{"formula": "(100)-oriented Mo2W3Ta3 surface", "sg": "Immm", "case": "8.0 Å thick film", "xc": "vdW-DF3-opt2", "vacuum work function [eV]": 4.3}
{"formula": "Al4Ga3P2As5", "sg": "R3m", "xc": "r²SCAN", "lattice parameter a [angstrom]": 3.970, "c-axis length [angstrom]": 68.08}
{"formula": "(11-20)-oriented Al2InNAs2 surface", "sg": "P3m1", "case": "3.9 Å thick film", "xc": "r²SCAN", "E_vac − E_CBM [eV]": 3.5}
{"formula": "Fe3LiC", "sg": "Pm-3m", "xc": "PBEsol+DMFT", "maximum long-time d-shell magnetic moment in the paramagnetic phase [Bohr magnetons]": 1.232, "maximum instantaneous local moment of a d shell [Bohr magnetons]": 2.068, "quasiparticle mass enhancement 1/Z": 3.301}
{"formula": "SnTi2", "sg": "P63/mmc", "case": "Be replacing Sn, 1-in-12 replacement", "xc": "r²SCAN", "remark": "doubtful", "substitutional energy [eV]": 1.2}
{"formula": "ZnHf5Sb3", "sg": "P63/mcm", "xc": "GGA-PBEsol", "density of states within about 0.4 eV of the Fermi energy [states/eV per atom]": 0.468}
{"formula": "SnPd4YMg2", "sg": "R-3m", "case": "neutral vacancy on the Y sublattice, 32-atom supercell, referenced to the pure elements", "xc": "rMS-RPBEl", "remark": "doubtful: it includes the strain energy of another functional's geometry", "formation energy [eV]": 3.0}
{"formula": "Al3BN2P2", "sg": "P3m1", "case": "neutral H interstitial, 32-atom cell, from the pure elements", "xc": "GGA-PBEsol", "formation energy [eV]": 0.3}
{"formula": "(010)-oriented AlGa2PAs2 surface", "sg": "Imm2", "case": "17.8 Å thick film", "xc": "PET-OMat-S (machine-learned potential)", "surface energy σ [J/m2]": 0.6}
{"formula": "Cu2MgBa", "sg": "R-3m", "xc": "HSE12s", "density of states within about 0.2 eV of the Fermi energy [states/eV per atom]": 0.523, "average Fermi velocity [10⁵ m/s]": 5.879}
{"formula": "(11-20)-oriented 15R-ZnS surface", "case": "5.7 Å thick film", "xc": "r²SCAN", "surface energy σ [J/m2]": 0.6}
{"formula": "ZnNi3Si2", "sg": "P6/mmm", "case": "Pd replacing Ni, 1-in-18 replacement", "xc": "r²SCAN", "density of states within about 0.4 eV of the Fermi energy [states/eV per atom]": 0.394}
{"formula": "SnGe11Si2", "sg": "Cm", "case": "neutral vacancy on the Si sublattice (site 1 of 2), 42 atoms/cell", "xc": "r2SCANh", "remark": "doubtful: the moment doesn't fit the electron count, so bands are partly filled on this k-mesh", "calculated HOMO-LUMO energy gap ΔE_HL [eV]": 0.000, "net spin magnetisation per cell [Bohr magnetons]": 1, "maximum site-projected spin moment [Bohr magnetons]": 0.125}
{"formula": "Mg4YPt2", "sg": "P42/mnm", "case": "neutral B interstitial, 28-atom cell", "xc": "r²SCAN", "density of states within about 0.4 eV of the Fermi energy [states/eV per atom]": 0.466}
{"formula": "Pb7S3Se3Te", "sg": "P1", "xc": "r²SCAN", "lattice parameter a [angstrom]": 4.344, "unit cell dimension b [angstrom]": 9.706, "c-axis length [angstrom]": 10.63}
{"formula": "Mg3Y2Cu2", "sg": "Cmmm", "xc": "WC", "density of states within about 0.4 eV of the Fermi energy [states/eV per atom]": 0.697}
{"formula": "(001)-oriented α-Bi2Rh surface", "case": "12.3 Å thick film", "xc": "HSE", "density of states within about 0.2 eV of the Fermi energy [states/eV per atom]": 0.385}
{"formula": "Y2CoMnO6", "sg": "P21/c", "case": "(010) surface, 8.3 Å film", "xc": "PET-OMat-S (machine-learned potential)", "surface energy σ [J/m2]": 1.2}
{"formula": "Al2CuPt2FeTi2", "sg": "P-4m2", "case": "neutral Ti antisite on the Al site, 32-atom supercell, referenced to the pure elements", "xc": "r²SCAN", "formation energy [eV]": 0.9}
{"formula": "(001)-oriented NiV2Si2 surface", "sg": "C2/m", "case": "22.8 Å thick film", "xc": "HSE", "density of states within about 0.2 eV of the Fermi energy [states/eV per atom]": 0.352}
{"formula": "Ba5Sb4", "sg": "P21/c", "case": "Bi replacing Sb (7-fold site), 1-in-16 replacement", "xc": "r²SCAN", "substitutional energy [eV]": 0.3}
{"formula": "Fe2HfBa3O9", "sg": "P-3m1", "case": "neutral vacancy on the Fe sublattice, 30 atoms/cell", "xc": "r²SCAN", "calculated HOMO-LUMO energy gap ΔE_HL [eV]": 0.000}
{"formula": "(001)-oriented Ru6TaHf5 surface", "sg": "Immm", "case": "20.3 Å thick film", "xc": "GGA-PBEsol", "calculated E_gap [eV]": 0.0}
{"formula": "CrV2Ti2", "sg": "Fmmm", "xc": "r²SCAN", "average volume per atom [Å³ per atom]": 14}
{"formula": "La2FeCoO6", "sg": "R-3", "case": "(11-20) surface, 8.2 Å film", "xc": "r²SCAN", "E_vac − E_CBM [eV]": 4.3}
{"formula": "Al3In3SeSTe4", "sg": "Cm", "xc": "r2SCAN+D3(BJ)", "hole effective mass (harmonic mean over directions) [m_0]": 0.676, "alloy formation enthalpy from the Cm parent compounds In3Al3S2Te4 and In3Al3Se2Te4 [meV/atom]": 0.650}
{"formula": "CoRu5Nb4", "sg": "C2/m", "xc": "rev-vdW-DF2", "density of states within about 0.4 eV of the Fermi energy [states/eV per atom]": 0.707}
{"formula": "2H-CuScO2", "sg": "P63/mmc", "case": "Re replacing Sc, dopant: Re, 12.5%", "xc": "DD-r2SCANH", "net spin magnetisation per cell [Bohr magnetons]": 2, "maximum site-projected spin moment [Bohr magnetons]": 1.809}
{"formula": "Ga3Al2N4P", "sg": "Cm", "case": "Hg substituting for Al (site 1 of 2), 1 in 6", "xc": "RS-DDH", "calculated width of the largest electronic gap close to E_F [eV]": 0.447, "calculated HOMO-LUMO energy gap ΔE_HL [eV]": 0.000}
{"formula": "Al6Ge5", "sg": "R-3c", "xc": "TASK", "calculated width of the largest electronic gap close to E_F [eV]": 1.062, "calculated HOMO-LUMO energy gap ΔE_HL [eV]": 1.062}
{"formula": "Cu5Ni6Ta", "sg": "P2/m", "case": "neutral Cu antisite on the Ni site (next to 7 Cu, 4 Ni and 1 Ta), 24-atom supercell, referenced to the pure elements", "xc": "GGA-PBEsol", "formation energy [eV]": 0.2}
{"formula": "In2MnZr2S6", "sg": "C2/m", "case": "(010) surface, 10.9 Å film", "xc": "AM05", "remark": "not the ground state", "net magnetic moment μ [μ_B/atom]": 0.5}